Computed values

With DFT (PBEsol), we obtain for W3MoO12 in P4mm (at 4 GPa) (remark: doubtful) an electron effective mass of 0.22 m_e.
With DFT-LDA, we obtain for hexagonal Na3Sb an electron effective mass of 0.07 m_e.
Calculations on BaO (barium oxide) in #129 (lattice fixed to that of PbO) with PBE+D3(BJ) yield an electron effective mass of 0.46 m_e. In the lab, unstrained BaO (phase not stated) shows an electron mass of 0.59 m_e (600 K, Hall mobility).
With DFT (PBEsol), we obtain for GaAlO3 (gallium aluminum oxide) in #161 (at p = 10 GPa) an electron effective mass of 0.35 m_e.
With DFT (PBEsol), we obtain for ordered AlP0.375As0.625 in #6 an electron effective mass of 0.31 m_e.
With rev-vdW-DF2, we obtain for PbSnBr2I2 in #160 an electron effective mass of 0.36 m_e.
Calculations on KAg3Li4S4 (potassium silver lithium sulfide) in #215 with DFT (PBE) yield an electron effective mass of 0.20 m_e.
With DFT-LDA, we obtain for NaLaTi2O6 (sodium lanthanum titanium oxide) in #25 (remark: doubtful) an electron effective mass of 0.58 m_e.